Calculated properties

Within r²SCAN+rVV10, the Ag_6 cluster on the clean wurtzite ZnO(10-10) surface (minimum-energy piled-up or vertical arrangement) is found to have a min. d(Ag–Ag), intracluster of 2.65 Å, a min. distance to a surface oxygen atom of 2.41 Å, a net Bader charge of the cluster of 0.44 e, a net spin magnetisation of the cluster by Hirshfeld partitioning of 0.0 μ_B and a cluster/support interaction energy with the isolated cluster kept at its adsorbed geometry (positive for attraction) of 4.65 eV.
Within rev-vdW-DF2, loss of one H atom from adsorbed SiH3N(CH3)2 to the surface, forming SiH2N(CH3)2* and H*, on Si-terminated NbSi2(10-12) (remark: this method missed its lab check; it probably has a faster way to split) is found to have an activation energy from the adsorbed reactant of 0.06 eV and a transition-state level on the energy profile, with the gas-phase reactant as zero of -1.64 eV.
Within r²SCAN+rVV10, a top Hf atom (originally bonded to 6 F) carrying 2 PMe3 on HfF4(100) (1.52 nm² cell) (remark: a state may be metastable) is found to have an atoms-in-molecules (AIM) Bader charge of Hf of 2.76 e, a sum of the Bader charges of the ligands of 0.46 e, an outward movement of the Hf atom of 0.13 Å, a smallest bond length linking the hafnium atom to the surface of 2.05 Å and a remaining surface coordination of the Hf atom, ligands excluded of 6.
Within ωB97M-V//r²SCAN+rVV10, the reaction O-H* + HfCl4 → O-HfCl3* + HCl at a full inhibitor layer of bis(dimethylamino)dimethylsilane (bound by SiMe2(NMe2)2 + H* → SiC4H12N* + C2H7N; 1.7 per nm²) on a-HfO2 slab with 6.7 surface OH per nm² (in-plane cell area 1.19 nm²) (remark: not checked against measurements; one patch of a glass that a learned potential made; other bonds change too) is found to have a reaction energy from the separated reactants to the adsorbed products of -2.42 eV and an overall reaction energy, separated reactants to separated products of -2.06 eV.
An O atom (in CO; bonded to C; one of 2 alike) of reacted dicobalt hexacarbonyl tert-butylacetylene (split into C10H10Co2O4 (on Rh) and 2 × CO (on Rh)) on adsorbate-free Rh(111) (at a coverage of 1.01/nm²) was studied in PBEsol ΔSCF on r²SCAN+rVV10 geometries (remark: not checked against measurements; other products may be lower), where its core-level O 1s binding-energy shift (relative to O bonded to C in gaseous CCTBA, after adding the adsorbate-free surface's work function) equals -3.81 eV.
the first TS in the Si-N bond-breaking reaction of HF2⁻(aq) with the SiCN model cluster Si(OH)3-NHSi(CH3)3 (3 further explicit waters, etchant at 1 mol/L, associative path; at this point: Si-F forms) was studied in B3LYP-D4/C-PCM, where its Si–N distance to the leaving group equals 1.817 Å, its magnitude of the imaginary wavenumber equals 189 1/cm, its incipient Si–F bond length equals 2.263 Å and its angle between the incoming and leaving groups at the reaction center equals 80 °.
Within transition-state theory on RPBE with PBEsol's prefactor, a single Ir adatom at a B-type step on Ir(111) with 50% Ru in the edge row, at every other site (remark: the same calculation in r2SCAN+rVV10 missed its lab check on barriers; the added element's arrangement is assumed) is found to have a step-down hop rate per path at 25 °C of 2e+06 s⁻¹, a step-down hop rate per path at 100 °C of 3e+07 s⁻¹, a step-down hop rate per path at 250 °C of 6.9e+08 s⁻¹ and a step-down hop rate per path at 400 °C of 3.9e+09 s⁻¹.
Within harmonic transition-state theory on r²SCAN+rVV10//rev-vdW-DF2, the reaction AlH3(N(CH3)3)* → AlH3* + N(CH3)3* on Al/Ni-terminated NiAl(110) precovered with 8.5 CO per nm² (slab cell with a surface area of 0.94 nm²) (remark: the same calculation in rev-vdW-DF2 missed its lab check on clean surfaces' barriers; only an estimate, as no saddle converged; may be too fast, as any rise to the separated fragments isn't counted) is found to have a decadic logarithm of the forward rate coefficient in s⁻¹ at 200 °C of -0.2, a decadic logarithm of the forward rate coefficient in s⁻¹ at 300 °C of 2.4, a decadic logarithm of the forward rate coefficient in s⁻¹ at 400 °C of 4.2 and a log10 of the reactive sticking probability at 300 °C, assuming no blocking by the layer of -7.9.
H interstitial in amorphous InGaZnO4 (cooling rate 270 K/ps) (168-atom model no. 2, EF = E_CBM, chemical potential from ½H2) was studied in r2SCAN (remark: a learned potential made the glass; not checked against measurements), where its formation energy E^f[X^q] of the lowest-energy site, q = +1 equals -1.39 eV and its E_form at the most stable site (q = -1, hydride only for q = -1) equals 0.68 eV.
Within r²SCAN-D4/SMD//B3LYP-D4, OH⁻ attack on a Si(CH3)3-NHSiH3 cluster representing SiCN with Si–N bond rupture in aqueous medium (3 extra explicit H2O, [etchant] = 1 M, associative pathway) (remark: this method missed its lab check; ωB97M-V's Si-N barriers are far below those from measured etch rates) is found to have a Δ‡G at 25 °C (greatest increase from the reactants or any preceding local minimum) of 86.1 kJ/mol and a per-bond log10 TST rate (rate in s⁻¹) for 1 M etchant at T = 25 °C of -2.3.
removal of one neutral CO fragment from the free Rh(CO)3(NO)⁻ ion to leave Rh(CO)2(NO)⁻ was studied in ωB97M-V//ωB97X-D3(BJ) (remark: not checked against measurements; the double hybrid and the other functionals disagree), where its dissociation energy at 0 K equals 0.49 eV.
Cr on Si's site in beta-Si3N4 in P63/m (charge -1, spin 3/2, about Cs symmetry, nucleus: Si with 4 N at 1.68 to 1.75 Å, 3.01 Å from the atom with the most spin) was studied in r²SCAN on HSE06 geometries, where its spin-up minus spin-down electron count in the atom's Voronoi cell equals 0.007 electrons.
The reaction Ga (second layer) + Si (top layer) → Ga (top layer) + Si (second layer) (direct exchange between the top two layers; the two bonded atoms swap places directly, with no adatom or vacancy to help) on clean silicon (001) 2×1 surface under an equibiaxial in-plane strain of +1.5% (in-plane supercell area 2.44 nm²) was studied in rev-vdW-DF2//r²SCAN+rVV10 (remark: not checked against measurements; a bare dimer is flat rather than buckled in some state; on this stretched face a flat dimer may be lower), where its net energy change on reaction, ΔE equals -0.40 eV and its ΔE_rxn, product at the best site found equals -0.52 eV.
HfCl4 adsorbed on a full inhibitor layer of butylphosphonic acid (bound by BuPO3H2 + OH* → PC4H10O3* + H2O; 3.4 per nm²), less one molecule per cell, on amorphous TiO2 with 4.1 OH per nm² (1.46 nm² cell) was studied in ωB97M-V//r²SCAN+rVV10 (remark: not checked against measurements; a better pose may have been missed; one patch of a glass that a learned potential made; the reference layer relaxed to a lower form), where its energy change on adsorption of the intact molecule (negative if bound) equals -1.46 eV.
Within PBE0-D3(BJ)//ωB97X-D3(BJ), the gas-phase oxidative addition RuCl2(CO)2 + Si2H6 → Ru(SiH3)2Cl2(CO)2 (remark: the same calculation in ωB97M-V missed its lab check on activation energies) is found to have an enthalpy of activation at 298 K (triplet pathway, from separated reactants) of 58.5 kJ/mol.
gaseous Nb(SH)⁻ (quartet, anion of: (sulfanyl)niobium) was studied in B2GP-PLYP-D3(BJ)//ωB97X-D3(BJ) (remark: a ground state's spin is unsure; spin-contaminated), where its sextet–quartet electronic energy gap, E(sextet) − E(quartet) equals 0.11 eV.
Within PBE0-D3(BJ), the gas-phase reaction Mg(acac)2(NCMe) → Mg(acac)2 + MeCN (NCMe: acetonitrile, acac: acetylacetonato) is found to have a d_reactant(Mg-N), leaving ligand of 2.198 Å, a total Wiberg-Mayer bond index to the leaving ligand of 0.13, a relaxed force constant of the cleaved bond, before cleavage of 54 N/m, a net Bader charge on the leaving group in the reactant of 0.02 e and a De to unrelaxed fragments of 70 kJ/mol.
Within LDA, polar orthorhombic (Pca21) Hf0.5Zr0.5O2 with Bi on 18.8% of the cation sites and compensating vacancies on 4.69% of the O sites (unstressed, disorder represented by a single Hf13Zr13Bi6O61 quasirandom cell) (remark: not checked against measurements; the polar phase is strongly distorted; uncertain, as one strain is very soft) is found to have a Hill bulk modulus, BH of 196 GPa and a shear modulus (Voigt–Reuss–Hill average) of 78 GPa.
gaseous Si(O)H⁺ (rearranged, cation of: hydridooxosilicon) was studied in ωB97M-V//ωB97X-D3(BJ), where its ground-state 2S + 1 value equals 1.
Within rev-vdW-DF2//r²SCAN+rVV10, Si0.5Ge0.5(100)-(2×1) with H-capped dimers (one H per dimer atom) and adsorbed SiBr4 (non-dissociative adsorption, θ = 0.82 nm⁻²) (remark: not checked against measurements; one random arrangement of the alloy) is found to have an E_ads (negative for stable adsorption) of -0.36 eV.
Within scalar-relativistic r²SCAN, an isolated neutral Br–Br atom pair (spin-polarized (unrestricted), lowest state found) is found to have a ⟨S²⟩ at 0.7 Å of 0.00, a ⟨S²⟩ at 0.8 Å of 0.00, a ⟨S²⟩ at 0.9 Å of 0.00, a ⟨S²⟩ at 1 Å of 0.00, a ⟨S²⟩ at 1.1 Å of 0.00 and a ⟨S²⟩ at 1.2 Å of 0.00.
The vacancy-vacancy pair (VC–VC) in 4H-carborundum (4H polytype, charge -1, spin 1/2, on the quasi-cubic site of C and the quasi-cubic site of C, about C1 symmetry, nucleus: C with 4 Si at 1.88 Å, 1.88 Å from the atom with the most spin) was studied in PBEsol on HSE06 geometries, where its ¹³C Fermi contact term a equals 14.8 MHz, its ¹³C anisotropic hyperfine parameter b (A∥ = a + 2b) equals 2.81 MHz and its spin-up minus spin-down electron count in the atom's Voronoi cell equals 0.032 electrons.
substitutional copper on an tantalum site in a-Ta36Si14N50 (sample mean, one value per site) was studied in PBEsol on r²SCAN geometries (remark: not checked against measurements; a learned potential made the glass; the glass settled further at some sites; only 1 site gave a value), where its ΔE_sub, reference: bulk Cu, bulk Ta equals 1.79 eV.
polar orthorhombic (Pca21) ZrO2 with La on 6.25% of the cation sites and compensating vacancies on 1.56% of the O sites ((001)-oriented film at -2% biaxial strain, single Zr30La2O63 special quasirandom structure) was studied in r²SCAN+rVV10, where its effective coordination number around La equals 6.5, its average bond distance of La to its bonded neighbors equals 2.386 Å, its effective coordination number around Zr equals 6.6, its average bond distance of Zr to its bonded neighbors equals 2.130 Å, its effective coordination number around O equals 3.3 and its average bond distance of O to its bonded neighbors equals 2.133 Å.
Within rev-vdW-DF2, the reaction Al(C2H5)(Cp)* → Al(Cp)* + C2H5* on Al/Sc-terminated Al3Sc(111) is found to have a TS Al···C distance (bond cleavage) of 2.64 Å, a rigid-slab imaginary frequency at the first-order saddle point, given as a positive number of 131 1/cm, a net charge on the adsorbate at the saddle point (Bader partitioning) of -0.79 e and a ZPVE correction to the forward barrier height of 0.00 eV.
Within LDA on r²SCAN geometries, the I2 stacking fault on (0001) in Zr in P63/mmc (under 2% tensile biaxial strain in the plane) (remark: not checked against measurements) is found to have a planar fault energy of 200 mJ/m².
dissociation of adsorbed CH3 into adsorbed CH2 and an adsorbed H atom on Si-terminated MnP-type RhSi(011) (axes b < a < c) was studied in rev-vdW-DF2, where its TS C···H distance (bond cleavage) equals 1.68 Å, its rigid-slab imaginary frequency at the first-order saddle point, given as a positive number equals 794 1/cm, its net charge on the adsorbate at the saddle point (Bader partitioning) equals -0.72 e and its ZPVE correction to the forward barrier height equals -0.13 eV.
A surface Al atom (bonded to 3 O, and to C of the adsorbate; 0.5 Å above the adsorbate-free surface's top heavy atom) beside reacted ZnEt2 (split into C2H5Zn (on O) and C2H5 (on Al)) on bare α-Al2O3(0001) (coverage 0.73 per nm²) was studied in PBEsol ΔSCF on r²SCAN+rVV10 geometries (remark: its lab check passed, but had no case like this; other products may be lower), where its ΔEB(Al 2p3/2) relative to the substrate line equals -1.26 eV.
Within r²SCAN+rVV10, a zero-bias MIM junction of FE ZrO2(001) (Pca2_1) with Zr(0001) on both sides (thickness 8 cation layers, hcp-Zr strained to the film's in-plane lattice, single domain, abrupt interfaces, cubic fluorite as the polarization reference) (remark: not checked against measurements; the electrode is strained by up to 6.2%; an electrode reconstructed) is found to have a ratio of the out-of-plane polarization in the middle of the film to that of the bulk of 99 %.
As-for-Se substitution in a freestanding monolayer of InSe was studied in HSE06 (remark: such values missed their lab check), where its (-/0) thermodynamic transition level above the valence band edge equals 1.09 eV, its (-/0) thermodynamic transition level below the conduction band edge equals 1.17 eV and its (0/-1) transition level referenced to vacuum equals -5.34 eV.
Within PBE0-D3(BJ)//ωB97X-D3(BJ), the homogeneous gas reaction in which Ir(CH2CHCH2)(CO)3 oxidatively adds HCl to afford IrH(CH2CHCH2)Cl(CO)3 (remark: the same calculation in ωB97M-V missed its lab check on transition metals' reaction enthalpies; the path may end in a higher isomer of the product) is found to have an enthalpy of reaction at 298 K of -16.0 kJ/mol.
An N atom (bonded to 3 Si at 1.68 to 1.87 Å; 0.0 Å from the defect's centre; 0.7 Å into the Si from the interface) at an N dangling bond (backed by two Si) (charge +1; 0.7 Å into the Si from the interface) in a stack of Si3N4/Si(001) interface was studied in r²SCAN ΔSCF on HSE06 geometries (remark: atoms' shifts narrowly missed their lab check; one small model of the interface; includes this model's interface dipole), where its N 1s core-level shift with respect to the mean binding energy in the interior of a-Si3N4 without the defect equals 0.32 eV.